DFT results

formula  functional  remark  rate per path of descending the step by a hop (25 °C) [s⁻¹]  rate per path of descending the step by a hop (100 °C) [s⁻¹]  rate per path of descending the step by a hop (250 °C) [s⁻¹]  rate per path of descending the step by a hop (400 °C) [s⁻¹]
Sb/Cu(100), single adatom at a close-packed step  transition-state theory on r²SCAN+rVV10  this method missed its lab check on barriers  1e-08  0.00013  5.9  2300
a single Co adatom at a close-packed step of Pd(100)  transition-state theory on RPBE with PBEsol's prefactor  the same calculation in r2SCAN+rVV10 missed its lab check on barriers; the slab's magnetism may be an artefact  1.7e-06  0.0083  140  29000